Computed values

At the r²SCAN level, zinc-blende cadmium sulphide (F$\bar{4}$3m) shows an electron effective mass of 0.15 m0. Measurements on CdS (P63mc) find an electron mass of 0.2 m_e (at Γ).

According to PBEsol+DMFT, Co3Ni3Al5Ge (Cmm2) (on the lattice of Co3Ru3Al5Ge) has a maximum long-time d-shell magnetic moment in the paramagnetic phase of 0.375 μB, a largest instantaneous d-electron local moment of 1.379 μB and a quasiparticle mass enhancement of 1.589.